Calculated properties

According to r2SCAN+rVV10, polar orthorhombic ZrO2 with Ti substituting for 9.38% of the cations (zero pressure, single Zr29Ti3O64 SQS realization, lowest switching path found with all atoms free to move independently, 32 f.u.) has a V_TS per cation of 33.76 Å3 and a calculated band gap (at the transition state) of 3.73 eV.